Calculated properties

Mo2Mn3Al (Cmmm, No. 65) by PET-OMat-S (machine-learned potential) → formation energy -0.13 eV per atom
Ca2MgCu2 (Immm) by BEEF-vdW → volume 24.0 Å³ per atom
C10H5ClF2As2OS (P-1, No. 2) by HSE06+D3(BJ) → computed smallest direct gap 2.712 eV
BaAgPO4 (P-42c) by HSE06 → onset of strong absorption (10 per μm) 7.015 eV, reflectance at 589 nm 5.502 %, refractive index at 589 nm 1.613, extinction coefficient at 589 nm 0.000, refractive index at 193 nm 1.768, extinction coefficient at 193 nm 0.104
MgSnSeTe (P63mc) by LDA → mean electron effective mass 0.32 electron masses
Ta3NbW2Ag2 (Pmm2, No. 25) by optB88-vdW → density of states within about 0.2 eV of the Fermi level 0.864 states/eV per atom
Fe5Co4Pt (P4/mmm, No. 123), under uniaxial strain of +2.4% in the [001] direction by PBEsol → volume 11.5 Å³ per atom
Ga3AlBAs5 (R3m, No. 160), same cell size and shape as Ga3AlBP5 by r2SCAN → elastic constant C33 253.4 GPa, elastic constant C44 47.15 GPa, Poisson's ratio (Hill average) 0.313, longitudinal speed of sound in a polycrystal 6.063 km/s, transverse speed of sound in a polycrystal 3.161 km/s, elastic Debye temperature 397.1 K